Computed values

Task: estimate the HSE06 result for BaReO3 (space group Pnnm).
Answer: volume 17 Å³/atom

Q: What does r²SCAN give for SrMo8O12 (space group P4/mnc)?
A: The volume is 12 Å³/atom.

Q: What does r2SCAN+U give for K2NaFe3O6 (space group Cmc21)?
A: The volume is 16 Å³/atom.

Q: What does r²SCAN give for NiB12 (space group R-3m)?
A: The volume is 7 Å³/atom.